First-principles data

When Al in place of Zr at the 180° domain wall on (100) in polar orthorhombic (Pca21) ZrO2 (with the tetragonal pattern kept and the polar layers in register, charge -1, defect at (0, 0, 0) of the non-polar parent's cell, one defect per 51 Å² of wall) is calculated with HSE06 on r2SCAN+rVV10 geometries (remark: not checked against measurements; uncorrected for its images' field, which can attract the wall), the defect energy offset between the two domains, magnitude is 0.008 eV.

We ran LDA on r2SCAN+rVV10 geometries on Gd substituting for Hf paired with an O vacancy at the 180° domain wall on (100) in polar orthorhombic (Pca2₁) HfO₂ (tetragonal pattern reversed, polar layers in register, charge +1, defect at (0, 0, 0) and (0.25, -0.25, 0.25) in the non-polar parent cell, 3-fold O site, one defect per 51 Å² of wall) (remark: not checked against measurements; uncorrected for its images' field, which can attract the wall) and found that its defect energy offset between the two domains, magnitude is 0.015 eV.